DFT results

* reaction Rh(C2H4)2(Cp)* + H* → Rh(C2H4)2* + CpH* on Rh(111) precovered with 12.7 H per nm², 1.57 nm² cell: harmonic transition-state theory on optB88-vdW//rev-vdW-DF2 (remark: the same calculation in rev-vdW-DF2 missed its lab check on clean surfaces' barriers; the barrier may be too high, as the path starts above the reactants' lowest state; only an estimate, as no saddle converged; may be too fast, as any rise to the separated fragments isn't counted) base-10 logarithm of the per-site forward rate constant in s⁻¹ at 200 °C and unit coverages -8.5, base-10 logarithm of the per-site forward rate constant in s⁻¹ at 300 °C and unit coverages -4.7, base-10 logarithm of the per-site forward rate constant in s⁻¹ at 400 °C and unit coverages -2.0
* a 3-atom Nb cluster on monolayer 1T-SnS2, lowest form found, including any reaction with the surface: rev-vdW-DF2 (remark: the same calculation in r2SCAN+rVV10 missed its lab check; it reacts with the surface, and a lower structure may well be missing) energy gain per atom on clustering of isolated adatoms (positive if clustering is favorable) 1.35 eV, E_f/atom, referenced to the bulk metal -0.73 eV
* the second transition state in the aqueous cleavage of the Si-N bond of Si(NHSiH3)(NH2)2-NH2 (a cluster model of silicon nitride) by H3PO4 with H3O⁺, 3 further explicit waters, etchant at 1 mol/L, its parts already together, associative path; at this point: Si-N breaks: ωB97M-V/SMD//B3LYP-D4 Wiberg bond order between the central Si and the leaving N 0.09, q_IAO(central Si) 1.82 e, leaving-nitrogen IAO charge -0.87 e
* (0001) surface of β-Si3N4 with OH and NH coverages of 6.0 and 6.0 nm⁻², C atom (in C2H5Zn; bonded to 2 H, C and Zn) of the adsorbed product of the step O-H* + ZnEt2 → O-ZnEt* + C2H6, coverage 0.67 per nm²: r2SCAN ΔSCF on r2SCAN+rVV10 geometries (remark: not checked against measurements; the surface is metastable, as it has a lower form; the product may have lower forms) ΔBE(C 1s) relative to C bonded to 2 H, C and Zn in gaseous ZnEt2 0.20 eV, initial-state contribution to the C 1s core-level shift relative to C bonded to 2 H, C and Zn in gas-phase ZnEt2 1.07 eV, final-state (screening) part of the C 1s shift (relative to C bonded to 2 H, C and Zn in gaseous ZnEt2) -0.87 eV